DFT results

| compound | symmetry | case | theory | remark | result |
|---|---|---|---|---|---|
| reaction Co(tmeda)Cl2(g) + 2 HCOOH(g) → Co(s) + CH3N(CH3)CHCHN(CH3)CH3(g) + 2 CO2(g) + 2 H2(g) + 2 HCl(g) | - | tmeda: tetramethylethylenediamine | RPBE//rev-vdW-DF2 | this method missed its lab check, putting depositions too far uphill | reaction energy without zero-point or thermal corrections 1.15 eV; Gibbs free energy of reaction at 200 °C and 1 bar partial pressure of each gas -1.95 eV; Gibbs free energy of reaction at 300 °C and 1 bar partial pressure of each gas -2.46 eV; Gibbs free energy of reaction at 400 °C and 1 bar partial pressure of each gas -2.97 eV |
| monoclinic zirconium dioxide | P2_1/c | Y_Zr-Nb_Zr complex, charge -1, spin 1/2, about C1 symmetry, nucleus: Zr with 7 O at 2.05 to 2.28 Å, 3.42 Å from the atom with the most spin | PBEsol on HSE06 geometries | - | spin-up minus spin-down electron count in the atom's Voronoi cell 0.014 electrons |
| indium(III) phosphide (InP) | - | Fe_In, charge -1, spin 2, about D2d symmetry, nucleus: P with 4 In at 2.56 to 2.57 Å, 6.42 Å from the atom with the most spin, mean of 8 alike | hybrid DFT (HSE06) | the isotropic part lacks core polarization | ³¹P A-tensor principal component of least magnitude 3.19 MHz; intermediate-magnitude principal value of the ³¹P hyperfine tensor 3.25 MHz; ³¹P HFC Azz (principal value of largest magnitude) 4.70 MHz |
| monoclinic gallium(III) oxide | - | Ti_Ga-Ca_Ga complex, charge +1, spin 1/2, on the Ga site with 6 O at a mean 2.00 Å and the Ga site with 6 O at a mean 2.00 Å, about C1 symmetry, nucleus: Ti with 6 O at 1.81 to 2.11 Å, part of the defect, 5.12 Å from the atom with the most spin | DD-PBE0 on HSE06 geometries | - | spin-up minus spin-down electron count in the atom's Voronoi cell 0.000 electrons |
| cubic AlGa3P4 | P-43m | Hf_Ga, an ordered alloy, with the pure elements as reservoirs | hybrid DFT (HSE06) | a hybrid suits this metal reservoir poorly; not checked against measurements | E_form (EF at midgap) 0.65 eV; q minimizing the formation energy E_f(q) at EF = Eg/2 above the VBM 1 e; formation energy at the VBM for charge state +1 -0.49 eV; formation energy at the VBM for charge state 0 1.12 eV |
| Ni(CH3)Cl adsorbed on the (10-11) facet of Ni2Al3 with Al as the terminating layer | - | - | rev-vdW-DF2 | - | d(Ni_ads–Al_surf), shortest 2.34 Å; d(C_ads–Al_surf), shortest 2.07 Å; d(Cl_ads–Al_surf), shortest 2.32 Å; d_Ni–C of the adsorbed species 2.27 Å; longest C–H bond in the adsorbed species 1.13 Å; d_Ni–Cl of the adsorbed species 2.35 Å |
| Ti substituting for Ni at the coincidence interface of NiAl(110) with Si-terminated 3C-SiC(111) | - | substituting for Ni 0.6 Å from the interface plane, one solute atom per 1.16 nm², matched at 10:14 surface cells, rotated by 10.9°, SiC strained by 1.4% and -0.6% | DFT (r2SCAN) | not checked against measurements; an idealized interface, with no sites tried inside the SiC | energy of the segregated solute minus that of the solute on a substitutional site in bulk NiAl -1.74 eV |
| beta-silicon nitride | - | Si_N-C_N complex, charge +1, spin 1/2, on the N site with 3 Si at a mean 1.73 Å and the N site with 3 Si at a mean 1.73 Å, about C1 symmetry, nucleus: Si with 3 N at 1.69 to 1.70 Å and 1 Si at 2.32 Å, 2.32 Å from the atom with the most spin | PBEsol on HSE06 geometries | this charge is never the stable one; the isotropic part lacks core polarization | isotropic HFCC of ²⁹Si -96.9 MHz; anisotropic ²⁹Si hyperfine constant b (A∥ = a + 2b) -18.6 MHz |